Relaxed structures from a DFT study of interstitial H in amorphous In-Nb oxide (In:Nb = 5:1)

They can include metastable forms and reference structures, such as a clean host or a free molecule. Learned potentials proposed many of the starting structures, and made any amorphous part.

A periodic cell (HIn50Nb10O100, charge +1), relaxed in r2SCAN:
161
Lattice="12.9626 0 0 0 12.9626 0 0 0 12.9626" pbc="T T T"
O 8.168 8.075 0.009
In 11.857 5.115 0.061
O 8.511 11.062 0.066
O 2.88 2.036 0.232
O 10.454 3.494 0.2
O 7.119 5.262 0.31
In 4.305 3.615 0.429
O 3.399 9.934 0.385
In 5.036 11.493 0.495
O 5.35 7.657 0.638
In 2.195 6.013 0.769
O 0.696 4.324 0.958
In 8.931 4.488 1.136
In 9.461 9.414 1.103
Nb 9.313 12.658 1.08
O 12.86 9.963 1.232
In 1.671 11.087 1.291
In 7.113 7.238 1.651
In 12.706 7.903 1.733
O 3.519 12.378 1.785
O 10.541 0.854 1.854
O 5.182 2.224 1.924
O 3.606 4.851 1.928
O 11.75 5.902 2.229
O 5.737 10.704 2.244
In 3.184 1.385 2.348
O 8.023 2.939 2.265
O 1.641 7.276 2.308
O 9.937 11.159 2.292
O 7.747 12.576 2.324
O 8.659 6.034 2.47
O 10.774 8.484 2.471
O 7.875 9.228 2.521
O 0.158 12.148 2.811
In 12.347 1.083 2.939
O 1.28 2.059 2.877
In 0.038 4.386 2.941
In 11.778 10.439 3.031
Nb 6.508 2.598 3.208
Nb 7.472 10.944 3.223
O 2.217 10.45 3.272
O 11.588 2.929 3.358
O 6.177 7.373 3.505
In 10.277 6.699 3.613
In 4.201 11.148 3.608
O 5.892 4.233 3.957
In 2.162 8.386 4.029
O 0.106 8.94 3.987
In 3.723 4.766 4.075
O 3.707 2.491 4.259
O 6.408 1.179 4.448
O 1.47 4.575 4.373
O 3.557 6.836 4.484
O 6.149 11.38 4.621
In 1.257 11.964 4.605
O 3.25 12.759 4.591
O 4.091 9.31 4.66
In 10.237 3.255 4.808
O 8.595 10.519 4.812
O 11.081 5.142 4.911
Nb 5.238 7.821 4.944
In 1.763 2.408 5.003
O 8.203 3.137 5.039
O 9.502 0.241 5.112
O 0.201 0.887 5.101
O 11.436 10.911 5.16
O 8.672 6.412 5.338
In 7.227 4.979 5.446
O 10.74 7.911 5.431
In 4.618 0.969 5.715
In 8.66 8.478 5.926
O 5.63 6.236 5.979
In 12.473 8.982 5.952
Nb 9.869 11.605 5.983
In 7.941 1.277 6.114
O 6.573 8.869 6.085
O 1.302 7.685 6.248
O 3.302 4.657 6.301
In 1.339 5.413 6.334
O 1.153 11.086 6.435
O 10.632 2.476 6.68
In 10.651 6.138 6.689
In 6.471 10.905 6.654
O 1.018 3.188 6.801
O 6.049 1.959 6.924
O 2.985 1.242 7.021
In 12.506 1.659 6.976
O 7.973 12.331 7.145
O 9.271 10.076 7.183
O 4.826 12.186 7.251
O 3.974 9.077 7.439
O 12.542 5.729 7.454
O 7.066 4.549 7.596
In 4.671 5.488 7.647
O 10.798 12.38 7.571
In 2.643 12.14 7.705
O 9.299 7.396 7.778
O 12.012 9.364 7.969
O 0.649 0.31 8.154
O 8.298 1.854 8.22
In 1.988 8.303 8.153
In 12.658 11.342 8.155
In 2.671 2.788 8.352
Nb 6.431 2.794 8.592
O 9.937 4.905 8.627
O 6.169 7.104 8.552
In 10.098 2.778 8.738
O 4.697 3.644 8.675
In 7.968 6.111 8.694
O 3.609 6.923 8.704
Nb 5.112 8.635 8.79
O 1.734 10.318 8.781
O 6.176 10.269 8.798
O 12.23 2.766 8.942
In 10.045 9.091 8.891
O 2.088 4.616 9.048
In 9.134 12.676 9.068
In 0.042 4.798 9.218
H 10.334 5.439 9.343
In 5.446 12.247 9.367
O 5.764 1.387 9.712
O 1.116 7.06 9.687
O 3.378 12.285 9.82
In 12.94 1.089 10.091
O 7.422 3.558 10.145
O 9.861 10.906 10.056
O 10.267 1.224 10.175
O 10.834 7.37 10.217
O 12.703 11.97 10.231
O 2.02 1.959 10.347
O 8.38 8.64 10.271
O 7.383 12.362 10.337
O 4.241 8.841 10.421
In 2.942 5.995 10.481
In 1.662 10.939 10.73
O 8.123 6.019 10.767
O 5.192 5.668 10.969
In 12.735 7.738 11.071
O 12.812 4.605 11.215
In 7.768 10.416 11.195
O 0.186 9.674 11.393
Nb 6.67 4.813 11.487
In 3.169 0.652 11.587
In 6.812 1.215 11.618
Nb 9.357 7.444 11.606
In 11.414 10.858 11.581
O 5.128 0.072 12.106
O 12.707 1.728 12.051
O 2.83 4.631 12.122
O 5.831 10.073 12.062
O 5.89 3.1 12.155
In 1.251 3.182 12.163
O 2.976 7.345 12.178
In 10.641 1.625 12.28
O 10.536 8.986 12.271
Nb 4.386 8.644 12.435
O 1.932 12.104 12.383
O 10.016 6.085 12.719
O 10.786 12.445 12.686
O 8.5 1.05 12.793
O 0.13 6.877 12.894

A periodic cell (HIn50Nb10O100, charge +1), relaxed in HSE06:
161
Lattice="12.9626 0 0 0 12.9626 0 0 0 12.9626" pbc="T T T"
In 11.845 5.104 0.027
O 8.201 8.084 0.031
O 8.554 11.061 0.067
O 2.879 2.043 0.214
O 10.422 3.503 0.166
O 7.141 5.272 0.29
In 4.307 3.611 0.397
O 3.408 9.911 0.413
In 4.985 11.493 0.51
O 5.381 7.659 0.625
In 2.189 5.998 0.765
O 0.676 4.323 0.933
In 8.918 4.483 1.127
In 9.489 9.418 1.135
Nb 9.396 12.623 1.075
O 12.943 9.917 1.286
In 1.698 11.079 1.312
In 7.138 7.238 1.637
In 12.688 7.867 1.692
O 10.581 0.859 1.826
O 3.484 12.395 1.8
O 5.16 2.248 1.932
O 3.592 4.828 1.907
O 11.736 5.875 2.223
O 10.153 11.165 2.16
In 3.169 1.407 2.328
O 7.973 2.967 2.264
O 1.605 7.249 2.298
O 5.708 10.768 2.272
O 8.681 6.04 2.441
O 7.872 12.498 2.385
O 10.803 8.463 2.496
O 7.88 9.285 2.516
O 1.268 2.068 2.848
O 0.188 12.149 2.849
In 12.356 1.07 2.938
In 0.024 4.365 2.908
In 11.861 10.404 3.061
Nb 6.477 2.626 3.208
O 2.231 10.454 3.293
Nb 7.415 10.943 3.265
O 11.609 2.907 3.405
O 6.179 7.413 3.465
In 10.276 6.682 3.62
In 4.189 11.155 3.648
O 5.872 4.243 3.969
In 2.174 8.387 3.981
In 3.702 4.787 4.056
O 0.146 8.949 4.062
O 3.672 2.5 4.259
O 6.38 1.208 4.43
O 1.43 4.588 4.363
O 3.568 6.857 4.414
In 1.278 11.98 4.635
O 3.258 12.758 4.616
O 4.092 9.302 4.667
O 6.122 11.399 4.663
In 10.233 3.234 4.825
O 8.598 10.546 4.794
O 11.017 5.133 4.934
Nb 5.25 7.828 4.905
In 1.732 2.454 4.964
O 8.204 3.143 5.044
O 0.236 0.907 5.102
O 9.486 0.232 5.155
O 11.408 10.905 5.171
O 8.639 6.439 5.3
In 7.223 4.99 5.438
O 10.743 7.886 5.452
In 4.584 0.989 5.726
O 5.617 6.265 5.942
In 8.652 8.46 5.933
O 6.576 8.888 6.018
In 12.469 8.943 5.989
Nb 9.858 11.594 5.987
In 7.895 1.263 6.091
O 3.292 4.718 6.264
In 1.331 5.427 6.334
O 1.291 7.656 6.313
O 1.174 11.132 6.467
O 10.691 2.458 6.669
In 10.652 6.132 6.705
In 6.462 10.895 6.675
O 1.055 3.193 6.804
O 6.017 1.943 6.92
In 12.557 1.669 6.975
O 3.001 1.224 7.084
O 9.233 10.055 7.169
O 7.956 12.335 7.177
O 4.826 12.175 7.271
O 12.53 5.681 7.467
O 3.971 9.077 7.494
O 6.996 4.585 7.56
In 4.688 5.484 7.612
O 10.77 12.334 7.581
In 2.654 12.139 7.74
O 9.288 7.362 7.785
O 11.985 9.387 7.965
O 8.259 1.955 8.133
In 12.653 11.347 8.147
O 0.637 0.308 8.162
In 2.026 8.304 8.171
In 2.693 2.791 8.364
O 6.213 7.148 8.517
Nb 6.431 2.789 8.576
O 4.694 3.632 8.629
O 9.917 4.867 8.619
In 10.095 2.745 8.686
In 7.956 6.071 8.702
O 3.653 6.894 8.716
Nb 5.125 8.617 8.812
O 1.735 10.319 8.808
O 6.159 10.252 8.792
O 12.219 2.723 8.949
In 10.015 9.087 8.88
O 2.085 4.601 9.07
In 9.119 12.625 9.075
In 0.045 4.724 9.201
H 10.308 5.374 9.348
In 5.46 12.257 9.347
O 5.834 1.399 9.731
O 1.168 7.104 9.711
O 3.41 12.293 9.835
O 9.868 10.891 10.038
In 0.022 1.077 10.09
O 10.132 1.243 10.148
O 7.377 3.657 10.075
O 10.83 7.426 10.224
O 12.691 11.975 10.225
O 8.382 8.67 10.306
O 7.364 12.325 10.348
O 2.03 1.946 10.357
In 2.944 6.001 10.484
O 4.311 8.78 10.466
In 1.613 10.939 10.74
O 8.117 6.058 10.77
O 5.195 5.658 10.988
In 12.74 7.744 11.049
O 12.813 4.605 11.193
In 7.739 10.407 11.25
O 0.142 9.682 11.398
Nb 6.676 4.833 11.477
In 3.172 0.636 11.592
Nb 9.368 7.474 11.611
In 11.375 10.856 11.556
In 6.814 1.185 11.663
O 12.669 1.763 12.005
In 1.246 3.183 12.15
O 2.822 4.628 12.113
O 5.814 10.09 12.11
O 5.118 0.101 12.168
In 10.6 1.641 12.226
O 5.93 3.114 12.158
O 2.994 7.332 12.21
O 10.535 8.995 12.298
O 1.956 12.078 12.383
Nb 4.392 8.63 12.458
O 10.79 12.483 12.62
O 10.035 6.101 12.671
O 8.506 1.019 12.815
O 0.111 6.864 12.862

A periodic cell (HIn50Nb10O100, charge +1), relaxed in r2SCAN:
161
Lattice="12.9626 0 0 0 12.9626 0 0 0 12.9626" pbc="T T T"
O 10.387 3.515 0.111
In 11.835 5.127 0.051
O 8.194 8.044 0.121
O 8.447 11.06 0.14
O 2.751 1.994 0.254
O 7.148 5.255 0.299
O 3.371 9.921 0.277
In 4.143 3.567 0.501
In 5.017 11.479 0.456
In 2.138 6.025 0.721
O 5.324 7.673 0.664
O 0.645 4.313 0.938
Nb 9.293 12.679 1.104
In 8.928 4.475 1.171
In 9.382 9.448 1.23
O 12.834 9.957 1.237
In 1.651 11.067 1.256
In 7.067 7.259 1.689
O 3.46 12.327 1.737
In 12.69 7.905 1.759
O 10.512 0.859 1.884
O 5.088 2.098 1.904
O 3.493 4.865 1.935
O 7.934 2.891 2.177
O 11.726 5.9 2.235
O 5.724 10.745 2.225
O 1.632 7.259 2.313
O 9.947 11.183 2.321
In 3.093 1.305 2.392
O 7.744 12.601 2.383
O 10.742 8.473 2.516
O 7.799 9.219 2.629
O 8.55 5.892 2.671
O 0.154 12.164 2.788
O 1.224 2.086 2.912
In 0.025 4.366 2.948
In 12.299 1.09 2.984
In 11.783 10.447 3.049
Nb 6.434 2.535 3.136
O 11.519 2.952 3.341
O 2.196 10.414 3.265
Nb 7.415 10.98 3.273
O 6.241 7.176 3.617
In 4.164 11.129 3.567
O 5.786 4.225 3.716
In 10.329 6.719 3.686
In 2.173 8.34 4.036
O 0.102 8.933 3.982
In 3.647 4.739 4.069
O 3.666 2.475 4.249
O 1.432 4.579 4.407
O 6.387 1.196 4.463
O 4.166 9.242 4.52
O 3.223 12.773 4.505
In 7.299 5.333 4.612
O 3.588 6.799 4.571
O 6.092 11.414 4.635
In 1.235 11.944 4.585
In 10.185 3.322 4.816
O 8.577 10.572 4.839
O 11.124 5.158 4.945
O 8.127 3.304 4.963
O 9.463 0.287 5.091
O 0.162 0.852 5.097
In 1.735 2.393 5.051
Nb 5.254 7.789 5.054
O 11.419 10.948 5.16
O 8.745 6.504 5.371
O 10.808 7.923 5.492
In 4.583 0.956 5.706
O 5.791 6.153 5.995
In 8.74 8.537 5.983
O 6.636 8.9 6.025
In 12.533 8.985 5.975
Nb 9.853 11.667 5.966
In 7.919 1.389 6.079
O 1.366 7.695 6.206
O 3.297 4.562 6.278
In 1.363 5.381 6.404
O 1.133 11.052 6.41
O 10.537 2.389 6.618
In 6.477 10.929 6.663
O 0.912 3.158 6.812
In 10.687 6.107 6.765
O 2.9 1.23 6.945
O 5.98 1.956 6.93
In 12.407 1.584 6.956
O 7.963 12.388 7.121
O 4.167 8.787 7.213
O 9.292 10.159 7.231
O 4.779 12.174 7.239
O 12.61 5.829 7.501
In 4.779 5.27 7.567
O 10.814 12.45 7.557
In 2.622 12.15 7.699
O 9.381 7.476 7.816
O 12.038 9.387 7.983
O 0.647 0.295 8.138
O 6.802 4.542 8.105
In 2.187 8.285 8.057
In 12.647 11.349 8.118
O 8.192 1.894 8.179
In 2.569 2.749 8.353
O 9.924 4.852 8.396
Nb 6.352 2.712 8.627
In 8.156 6.019 8.616
O 6.53 7.293 8.634
In 10.001 2.813 8.666
O 4.541 3.478 8.718
O 3.838 6.763 8.661
Nb 5.223 8.524 8.742
O 1.872 10.289 8.728
O 6.137 10.265 8.753
O 12.145 2.677 8.915
In 10.097 9.118 8.92
O 1.949 4.617 8.986
In 9.109 12.643 9.043
In 12.831 4.678 9.167
In 5.406 12.194 9.393
O 1.366 7.2 9.655
O 5.651 1.313 9.75
O 3.342 12.29 9.836
In 12.919 1.048 10.079
O 10.153 1.232 10.118
O 9.859 10.893 10.104
O 12.703 11.932 10.201
O 10.945 7.535 10.339
O 7.372 12.335 10.324
O 1.961 1.941 10.35
O 7.432 3.219 10.427
In 2.986 5.916 10.397
O 8.425 8.593 10.424
O 4.322 8.73 10.371
In 1.69 10.91 10.686
H 9.077 5.146 10.835
O 8.35 5.784 10.759
O 5.274 5.617 10.943
In 12.938 7.706 11.022
O 12.803 4.696 11.186
In 7.775 10.435 11.24
O 0.214 9.669 11.414
In 3.15 0.648 11.6
In 6.816 1.244 11.571
Nb 6.62 4.637 11.557
In 11.463 10.874 11.62
Nb 9.521 7.604 11.715
O 12.607 1.767 11.992
O 5.822 10.065 12.028
O 5.121 0.083 12.113
In 1.186 3.181 12.125
O 2.788 4.607 12.083
O 2.996 7.294 12.139
In 10.543 1.629 12.198
O 5.715 3.081 12.248
O 1.868 12.103 12.346
Nb 4.384 8.607 12.384
O 10.548 9.076 12.436
O 10.738 12.457 12.675
O 8.462 1.036 12.812
O 10.002 6.113 12.788
O 0.136 6.893 12.902

A periodic cell (HIn50Nb10O100, charge +1), relaxed in HSE06:
161
Lattice="12.9626 0 0 0 12.9626 0 0 0 12.9626" pbc="T T T"
In 11.827 5.113 0.021
O 10.373 3.51 0.122
O 8.509 11.049 0.123
O 2.746 1.992 0.241
O 8.258 8.03 0.163
O 7.177 5.24 0.272
O 3.396 9.887 0.328
In 4.13 3.56 0.482
In 4.978 11.484 0.465
O 5.374 7.663 0.649
In 2.128 6.014 0.729
O 0.624 4.31 0.929
Nb 9.372 12.645 1.083
In 8.908 4.442 1.169
In 9.417 9.455 1.258
O 12.922 9.905 1.296
In 1.686 11.046 1.273
In 7.099 7.252 1.686
In 12.675 7.869 1.729
O 3.437 12.335 1.747
O 10.547 0.856 1.854
O 5.057 2.119 1.927
O 3.481 4.848 1.923
O 7.879 2.892 2.181
O 11.703 5.879 2.224
O 5.699 10.801 2.244
O 10.157 11.189 2.18
O 1.596 7.233 2.321
In 3.084 1.307 2.391
O 7.863 12.502 2.419
O 10.77 8.455 2.54
O 8.555 5.874 2.646
O 7.801 9.26 2.612
O 0.186 12.163 2.824
O 1.223 2.08 2.893
In 12.961 4.353 2.925
In 12.312 1.076 2.978
Nb 6.396 2.561 3.146
In 11.863 10.421 3.077
O 2.214 10.419 3.295
Nb 7.363 10.968 3.306
O 11.537 2.925 3.382
O 6.246 7.194 3.597
In 4.159 11.134 3.601
O 5.771 4.242 3.735
In 10.32 6.702 3.687
In 2.184 8.348 4.009
In 3.624 4.763 4.051
O 0.141 8.949 4.058
O 3.643 2.495 4.263
O 6.355 1.215 4.445
O 1.394 4.584 4.391
O 3.598 6.823 4.512
O 4.177 9.24 4.54
O 3.234 12.792 4.503
In 7.294 5.327 4.619
In 1.26 11.97 4.612
O 6.069 11.427 4.67
In 10.176 3.294 4.825
O 8.591 10.588 4.804
In 1.716 2.429 5.021
O 8.124 3.303 4.957
O 11.062 5.144 4.953
Nb 5.269 7.787 5.024
O 9.44 0.287 5.129
O 0.192 0.879 5.099
O 11.392 10.96 5.162
O 8.72 6.54 5.313
O 10.813 7.888 5.51
In 4.553 0.975 5.721
O 5.772 6.172 5.981
In 8.734 8.527 5.979
O 6.632 8.913 5.973
In 12.526 8.932 6.01
Nb 9.84 11.66 5.963
In 7.872 1.365 6.063
O 3.28 4.638 6.248
O 1.363 7.67 6.263
In 1.344 5.397 6.384
O 1.16 11.118 6.443
O 10.595 2.39 6.611
In 6.451 10.916 6.681
O 0.958 3.173 6.815
In 10.678 6.087 6.774
O 5.964 1.938 6.929
O 2.902 1.217 6.989
In 12.457 1.625 6.952
O 7.941 12.373 7.142
O 9.27 10.138 7.203
O 4.159 8.79 7.271
O 4.771 12.17 7.251
O 12.597 5.78 7.507
In 4.757 5.279 7.555
O 10.776 12.408 7.561
In 2.627 12.151 7.728
O 9.367 7.459 7.808
O 12.028 9.418 7.971
O 0.622 0.314 8.143
O 8.172 1.964 8.112
O 6.763 4.559 8.098
In 2.197 8.286 8.086
In 12.628 11.377 8.091
In 2.58 2.74 8.373
O 9.876 4.836 8.35
Nb 6.357 2.721 8.611
In 10.003 2.809 8.62
In 8.136 6.009 8.617
O 6.549 7.329 8.601
O 4.545 3.458 8.664
O 3.861 6.754 8.698
Nb 5.223 8.511 8.771
O 1.884 10.283 8.753
O 6.102 10.258 8.757
O 12.142 2.678 8.917
In 10.081 9.115 8.893
O 1.975 4.6 9.027
In 9.097 12.618 9.042
In 12.87 4.652 9.172
In 5.41 12.213 9.368
O 5.701 1.32 9.748
O 1.381 7.218 9.693
O 3.357 12.301 9.838
In 12.93 1.055 10.071
O 10.078 1.256 10.084
O 9.861 10.882 10.069
O 12.696 11.945 10.18
O 10.941 7.594 10.323
O 7.36 12.308 10.322
O 1.963 1.925 10.36
O 7.403 3.242 10.405
In 2.988 5.924 10.424
O 4.386 8.685 10.429
O 8.418 8.618 10.457
O 8.314 5.813 10.746
In 1.647 10.922 10.68
H 9.061 5.213 10.875
O 5.267 5.579 10.955
In 12.921 7.734 11.02
O 12.798 4.664 11.179
In 7.745 10.438 11.272
O 0.176 9.692 11.412
In 3.147 0.633 11.605
In 6.813 1.232 11.59
Nb 6.619 4.627 11.55
In 11.421 10.883 11.57
Nb 9.533 7.642 11.715
O 12.577 1.786 11.956
O 5.113 0.102 12.145
In 1.177 3.173 12.126
O 2.77 4.604 12.092
O 5.816 10.076 12.081
In 10.511 1.647 12.151
O 3.023 7.284 12.184
O 5.732 3.083 12.272
O 1.91 12.062 12.348
Nb 4.402 8.594 12.416
O 10.568 9.076 12.45
O 10.746 12.492 12.607
O 10.029 6.102 12.672
O 8.47 1.007 12.81
O 0.127 6.881 12.877

A periodic cell (HIn50Nb10O100, charge +1), relaxed in r2SCAN:
161
Lattice="12.9626 0 0 0 12.9626 0 0 0 12.9626" pbc="T T T"
In 11.836 5.135 0.039
O 8.188 8.109 0.006
O 8.499 11.098 0.077
O 2.893 2.072 0.188
O 10.435 3.521 0.201
O 7.1 5.296 0.32
In 4.305 3.664 0.358
O 3.386 9.933 0.36
In 5.001 11.473 0.537
O 5.345 7.662 0.635
In 2.161 6.026 0.749
O 0.665 4.338 0.959
In 8.925 4.54 1.13
In 9.481 9.436 1.106
Nb 9.31 12.66 1.077
O 12.847 9.951 1.259
In 1.662 11.071 1.289
In 7.122 7.284 1.641
In 12.675 7.898 1.738
O 10.557 0.905 1.786
O 5.182 2.25 1.843
O 3.514 12.383 1.834
O 3.597 4.861 1.883
O 8 2.97 2.243
O 11.691 5.92 2.213
In 3.189 1.413 2.266
O 1.6 7.247 2.32
O 5.746 10.735 2.297
O 9.946 11.194 2.305
O 7.759 12.613 2.336
O 8.632 6.058 2.487
O 10.76 8.499 2.511
O 7.883 9.28 2.491
O 1.284 2.034 2.8
O 0.157 12.128 2.805
In 12.354 1.068 2.883
In 12.947 4.444 2.947
Nb 6.473 2.62 3.148
In 11.776 10.426 3.06
Nb 7.503 10.967 3.242
O 2.233 10.438 3.26
O 11.638 2.904 3.415
O 6.2 7.504 3.495
In 10.248 6.711 3.647
In 4.218 11.165 3.661
O 5.88 4.247 3.913
In 3.705 4.804 4.032
In 2.159 8.387 4.023
O 0.108 8.93 4.015
O 3.704 2.464 4.216
O 1.465 4.593 4.339
O 6.345 1.201 4.407
O 3.587 6.875 4.414
In 1.261 11.927 4.603
O 4.07 9.35 4.724
O 6.21 11.406 4.665
O 3.256 12.691 4.721
In 10.266 3.26 4.845
O 8.62 10.452 4.818
In 1.733 2.424 4.888
O 11.094 5.14 4.902
Nb 5.245 7.875 4.943
O 9.482 0.13 5.008
O 0.23 0.85 5.048
O 8.223 3.108 5.042
O 11.46 10.878 5.185
O 8.659 6.388 5.337
In 7.216 4.963 5.413
O 10.717 7.883 5.471
In 4.598 0.995 5.734
In 7.915 1.192 5.922
O 5.637 6.265 5.912
In 8.639 8.439 5.984
In 12.478 8.896 5.98
Nb 9.888 11.56 5.982
O 3.329 4.679 6.229
O 6.565 8.873 6.157
O 1.35 7.676 6.251
In 1.355 5.382 6.355
O 1.185 11.083 6.454
O 10.586 2.248 6.631
O 1.011 3.141 6.701
In 10.603 6.08 6.734
In 6.546 10.918 6.697
In 12.532 1.573 6.917
O 6.159 1.88 6.954
O 3.05 1.231 7.115
O 9.201 10.107 7.214
O 8.035 12.42 7.155
O 4.882 12.177 7.284
O 12.553 5.765 7.415
O 6.877 4.491 7.507
O 4.059 9.032 7.465
In 4.699 5.492 7.581
O 10.836 12.352 7.556
In 2.689 12.125 7.691
O 9.255 7.406 7.813
O 11.995 9.366 7.966
In 2.075 8.304 8.136
In 12.702 11.317 8.146
O 0.67 0.307 8.164
O 9.825 4.795 8.272
In 2.476 2.755 8.368
O 6.262 7.007 8.545
O 8.323 1.809 8.616
Nb 6.207 2.831 8.586
In 10.255 2.849 8.642
O 4.524 3.621 8.668
In 8.065 5.895 8.679
O 3.659 6.887 8.696
Nb 5.251 8.57 8.77
O 1.779 10.301 8.795
O 6.248 10.259 8.825
O 12.346 2.798 8.856
In 10.029 9.083 8.891
O 1.994 4.658 8.951
In 9.231 12.64 9.089
In 12.912 4.921 9.23
In 5.475 12.236 9.38
H 8.278 2.033 9.559
O 1.129 7.097 9.682
O 5.736 1.4 9.77
O 3.403 12.277 9.838
O 7.292 3.716 9.996
In 12.857 1.091 10.087
O 10.424 1.261 10.143
O 9.896 10.896 10.069
O 12.718 11.956 10.222
O 10.867 7.487 10.261
O 8.371 8.674 10.309
O 1.968 1.958 10.354
In 2.916 5.988 10.442
O 4.406 8.738 10.417
O 7.408 12.385 10.352
In 1.687 10.974 10.732
O 8.123 6.043 10.782
O 5.145 5.708 11.036
In 12.778 7.802 11.086
O 12.779 4.592 11.206
In 7.743 10.429 11.22
Nb 6.655 4.886 11.487
O 0.255 9.713 11.477
In 3.155 0.664 11.565
Nb 9.372 7.467 11.583
In 11.444 10.855 11.597
In 6.758 1.177 11.704
O 12.711 1.713 12.073
O 5.928 3.131 12.124
O 2.789 4.642 12.081
O 5.815 10.107 12.089
O 5.087 0.076 12.172
In 1.22 3.186 12.16
O 2.953 7.357 12.159
In 10.655 1.641 12.322
O 10.565 9.016 12.315
Nb 4.385 8.627 12.417
O 1.936 12.13 12.404
O 10 6.113 12.731
O 10.774 12.447 12.669
O 8.506 1.073 12.777
O 0.124 6.885 12.889

A periodic cell (HIn50Nb10O100, charge +1), relaxed in HSE06:
161
Lattice="12.9626 0 0 0 12.9626 0 0 0 12.9626" pbc="T T T"
In 11.828 5.127 0.015
O 8.217 8.109 0.022
O 8.532 11.09 0.069
O 2.885 2.066 0.183
O 10.406 3.537 0.184
In 4.295 3.651 0.347
O 7.121 5.296 0.299
O 3.402 9.908 0.397
In 4.962 11.478 0.533
O 5.38 7.668 0.617
In 2.159 6.009 0.754
O 0.651 4.335 0.941
In 8.912 4.538 1.128
In 9.51 9.427 1.131
Nb 9.396 12.607 1.055
O 12.944 9.901 1.313
In 1.695 11.066 1.309
In 7.143 7.291 1.634
O 10.601 0.906 1.726
In 12.672 7.862 1.708
O 3.484 12.394 1.831
O 5.157 2.269 1.87
O 3.589 4.844 1.877
O 10.177 11.194 2.15
O 11.692 5.895 2.211
In 3.175 1.419 2.265
O 7.952 3.004 2.266
O 1.586 7.234 2.312
O 5.714 10.789 2.303
O 7.89 12.522 2.395
O 8.658 6.074 2.455
O 10.795 8.479 2.527
O 7.889 9.32 2.48
O 1.272 2.043 2.783
O 0.187 12.133 2.84
In 12.358 1.055 2.873
In 12.932 4.405 2.915
In 11.864 10.389 3.083
Nb 6.438 2.65 3.163
O 2.243 10.453 3.293
Nb 7.437 10.957 3.271
O 11.64 2.877 3.436
O 6.19 7.512 3.463
In 10.255 6.686 3.646
In 4.205 11.172 3.684
O 5.865 4.255 3.949
In 3.685 4.824 4.023
In 2.177 8.395 3.981
O 0.15 8.931 4.089
O 3.677 2.486 4.229
O 1.427 4.602 4.328
O 6.315 1.222 4.397
O 3.593 6.89 4.373
In 1.286 11.964 4.63
O 4.088 9.336 4.709
O 6.171 11.423 4.69
O 3.268 12.727 4.699
O 8.626 10.504 4.775
In 1.71 2.464 4.861
In 10.256 3.222 4.852
O 11.034 5.114 4.909
Nb 5.256 7.868 4.914
O 9.499 0.16 5.058
O 0.26 0.883 5.056
O 8.22 3.098 5.077
O 11.435 10.875 5.181
O 8.629 6.396 5.316
In 7.213 4.958 5.442
O 10.719 7.844 5.476
In 4.57 1.018 5.749
In 7.868 1.159 5.899
O 5.631 6.287 5.907
In 8.643 8.42 5.98
In 12.466 8.844 6.013
Nb 9.883 11.559 5.972
O 6.585 8.893 6.062
O 3.312 4.747 6.209
In 1.337 5.396 6.342
O 1.333 7.649 6.32
O 1.216 11.159 6.486
O 10.655 2.268 6.634
O 1.067 3.154 6.713
In 10.588 6.05 6.738
In 6.52 10.902 6.702
In 12.583 1.616 6.923
O 6.149 1.881 6.955
O 8.006 12.402 7.148
O 3.072 1.22 7.177
O 9.189 10.085 7.172
O 4.873 12.168 7.295
O 12.537 5.716 7.422
O 6.841 4.515 7.519
O 4.063 9.003 7.491
In 4.69 5.5 7.569
O 10.8 12.315 7.557
In 2.694 12.135 7.739
O 9.255 7.394 7.809
O 11.977 9.394 7.954
In 12.691 11.336 8.123
O 0.641 0.327 8.18
O 9.778 4.776 8.244
In 2.092 8.295 8.165
In 2.491 2.749 8.402
O 6.284 7.056 8.531
O 8.312 1.829 8.592
Nb 6.208 2.827 8.584
In 10.256 2.847 8.615
O 4.535 3.608 8.634
In 8.056 5.905 8.688
O 3.681 6.87 8.731
Nb 5.236 8.56 8.802
O 6.216 10.24 8.811
O 1.782 10.292 8.814
O 12.341 2.805 8.866
In 10.002 9.091 8.871
O 2.015 4.637 9.007
In 9.209 12.643 9.074
In 12.941 4.89 9.228
In 5.481 12.247 9.363
H 8.28 2.051 9.532
O 1.149 7.106 9.707
O 5.768 1.412 9.774
O 3.422 12.279 9.848
O 7.274 3.721 9.99
O 9.877 10.898 10.03
In 12.833 1.093 10.086
O 10.39 1.279 10.116
O 12.701 11.959 10.202
O 10.853 7.53 10.261
O 8.369 8.695 10.329
O 7.39 12.364 10.347
O 1.962 1.937 10.369
In 2.922 5.988 10.468
O 4.424 8.713 10.457
In 1.631 10.973 10.732
O 8.116 6.057 10.78
O 5.158 5.674 11.043
In 12.765 7.801 11.075
O 12.784 4.593 11.199
In 7.725 10.43 11.247
Nb 6.666 4.879 11.482
O 0.198 9.716 11.458
In 11.394 10.85 11.544
In 3.147 0.646 11.573
Nb 9.372 7.487 11.584
In 6.762 1.17 11.727
O 12.673 1.744 12.045
O 5.945 3.135 12.146
In 1.213 3.181 12.148
O 2.783 4.634 12.091
O 5.802 10.119 12.114
O 5.08 0.103 12.206
O 2.979 7.342 12.194
In 10.619 1.66 12.298
O 10.554 9.024 12.323
Nb 4.392 8.622 12.438
O 1.959 12.091 12.399
O 10.767 12.47 12.585
O 10.022 6.129 12.684
O 8.508 1.041 12.786
O 0.114 6.874 12.867
